crystal, case, functional, remark, result
non-crystalline Si3N4 with 4.3 surface NH2 and 4.3 surface NH per square nanometer, "dicarbonyl(cyclopentadienyl)(ethyl)ruthenium adsorbed on a full inhibitor layer of acetic acid (bound by AcOH + NH2* → C2H3O2* + NH3; 4.3 per nm²), less one molecule per cell,, 1.16 nm² cell", transition-state theory on optB88-vdW//r2SCAN+rVV10, not checked against measurements; one patch of a glass that a learned potential made; the slab has a lower form; with estimated vibrations, Arrhenius activation energy of molecular desorption (250 °C) 0.91 eV; log10 of the rate constant of molecular desorption in s⁻¹ (150 °C) 7.0; log10 of the rate constant of molecular desorption in s⁻¹ (250 °C) 9.1; log10 of the rate constant of molecular desorption in s⁻¹ (350 °C) 10.5
the reaction AlCl3* → AlCl2* + Cl* on W(110), -, r2SCAN+rVV10//rev-vdW-DF2, this method puts whole depositions too far uphill; a pose with a barely broken bond is lower, reaction energy (each species adsorbed separately) -0.37 eV